Calculated properties

r2SCAN meta-GGA predicts that Mo4 Ta3 W1 (space group P4/mmm) has a Bader partial charge averaged over Ta sites of 0.58 e, a Bader partial charge averaged over W sites of -0.11 e and a Bader partial charge averaged over Mo sites of -0.41 e. r2SCAN meta-GGA gives gamma-YH3 (space group P-3c1) a Pugh ratio (K/G) of 1.42, a P-wave velocity V_P of 6.31 km s⁻¹, a sound velocity v_T (shear mode) of 3.81 km s⁻¹, a mean sound speed of 4.21 km s⁻¹, a Debye characteristic temperature of 590 K and a minimum lattice thermal conductivity of 1.7 W/m-K. r2SCAN+rVV10 predicts that P1 Rb1 (space group Pnma) has an imaginary part of the interband dielectric function at 0.5 eV of 7.3, an imaginary part of the interband dielectric function at 0.75 eV of 1.8, an imaginary part of the interband dielectric function at 1 eV of 0.37, an imaginary part of the interband dielectric function at 1.25 eV of 0.21, an imaginary part of the interband dielectric function at 1.5 eV of 0.15 and an imaginary part of the interband dielectric function at 2 eV of 1.5. r2SCAN meta-GGA gives MnFeGa12 (space group Pm) a logarithmic volume derivative of the magnetic moment of 2.09 and a bulk modulus of 59.0 GPa. r2SCAN meta-GGA gives V4GaSn (space group P4/mmm) an avg. Bader vol. (V) of 13.1 Å3, an avg. Bader vol. (Ga) of 17.4 Å3 and an avg. Bader vol. (Sn) of 21.7 Å3. r2SCAN+U gives MnCr2TeO8 (space group Cmmm) a Curie–Weiss temperature of -118 K. r2SCAN meta-GGA predicts that Mg1 O1 Sc3 (space group Cmmm) has a minimum scandium–oxygen bond distance d_min of 2.19 Å and a shortest Mg–Mg bond length of 3.07 Å. r2SCAN+rVV10 predicts that Fr1 Nb1 Ra1 Se4 (space group P2_1/m) has a Nb 4d orbital occupancy per atom of 4.0, a Se 4p orbital occupancy per atom of 4.8 and a centre of gravity of the occupied Se 4p states with respect to the top of the valence band of -1.65 eV. r2SCAN meta-GGA gives Ca2 P2 Se6 (space group P2_1/c) a Bader partial charge averaged over Ca sites of 1.54 e, a Bader partial charge averaged over P sites of 0.41 e and a Bader partial charge averaged over Se sites of -0.65 e. r2SCAN+U gives Mo1 O5 V1 (space group Cm) a bulk modulus B of 87 GPa. r2SCAN + spin-orbit coupling predicts that C13H16O2 (space group P2_1) has a spin-orbit-induced spin splitting in the valence band of 1 meV and a conduction-band spin splitting of 0.00 meV. HSE06 hybrid DFT gives As1 Ba1 Fe2 N2 (space group P2_1/m) a calculated band gap E_g of 0.00 eV. r2SCAN meta-GGA predicts that In1 Rh5 Zn4 (space group P4/mmm) (remark: metallic, and in good metals electrons carry most of the heat) has a Pugh ratio (K/G) of 2.27, a P-wave velocity V_P of 5.34 km s⁻¹, a sound velocity v_T (shear mode) of 2.81 km s⁻¹, a mean sound speed of 3.14 km s⁻¹, a Debye characteristic temperature of 389 K and a minimum lattice thermal conductivity of 1.1 W/m-K. r2SCAN+rVV10 predicts that F1 I5 Pa1 Rb2 (space group I4mm) has a Pa-site μ_spin magnitude (incl. SOC) of 0.71 μ_B. r2SCAN meta-GGA gives B1 Pt1 Rh1 (space group Fdd2) a D(E_F) of 0.47 per eV per atom. r2SCAN+rVV10 gives Au1 Sc1 Sn1 Te3 (space group P2_1/m) an elastic tensor component C44 of 26.5 GPa, an elastic tensor component C55 of 23.6 GPa, an elastic tensor component C66 of 2.1 GPa, an elastic tensor component C15 of 7.1 GPa, an elastic tensor component C25 of -0.3 GPa and an elastic tensor component C35 of 5.0 GPa.